{"compound": "Y2PdSi", "space_group": "Amm2", "method": "r2SCAN", "interband ε2 at 0.5 eV": 32, "interband ε2 at 0.75 eV": 39, "interband ε2 at 1 eV": 32, "interband ε2 at 1.25 eV": 29, "interband ε2 at 1.5 eV": 20, "interband ε2 at 2 eV": 18}